Calculated properties

| Compound | Space group | Case | Functional | Remark | Result |
|---|---|---|---|---|---|
| Hg3WN4 | I-42m | +2% axial strain in the [001] direction | PBEsol | - | average DOS within approximately ±0.2 eV of the Fermi level 0.153 states/eV per atom; strain energy 1.080 meV per atom; uniaxial stress (+ tensile, − compressive) 1.183 GPa |
| Co2Pd3Ni4 | C2/m | - | PBEsol | - | average DOS within approximately ±0.2 eV of the Fermi level 1.130 states/eV per atom; spin polarization near EF -72.64 %; maximum atom-resolved spin moment 1.864 μB |
| Mo2Mn | I4/mmm | - | OFR2 | not the ground state | average DOS within approximately ±0.2 eV of the Fermi level 1.115 states/eV per atom; mean magnitude of the group velocity on the Fermi surface 3.638 10⁵ m/s; spin polarization near EF 48.89 %; maximum atom-resolved spin moment 1.817 μB |
| iron monoboride | P-6m2 | -0.75% axial strain in the [1-100] direction | r²SCAN+rVV10 | - | average DOS within approximately ±0.2 eV of the Fermi level 0.398 states/eV per atom; mean magnitude of the group velocity on the Fermi surface 3.974 10⁵ m/s; strain energy 0.580 meV per atom; uniaxial stress (+ tensile, − compressive) -3.102 GPa |
| CuAg | Pmma | - | LDA | - | average DOS within approximately ±0.2 eV of the Fermi level 0.328 states/eV per atom |
| zirconium disilicide | Cmcm | +2.25% axial strain in the [100] direction | LDA | doubtful: the k-mesh, or the interpolation on it, may be too coarse | average DOS within approximately ±0.2 eV of the Fermi level 0.280 states/eV per atom |
| VSTe | R-3m | - | rev-vdW-DF2 | - | average DOS within approximately ±0.2 eV of the Fermi level 0.602 states/eV per atom; spin polarization near EF 0.92 %; maximum atom-resolved spin moment 0.879 μB |
| Ta2OsIr2NiZn2 | P-4m2 | - | PBEsol | - | average DOS within approximately ±0.2 eV of the Fermi level 0.467 states/eV per atom |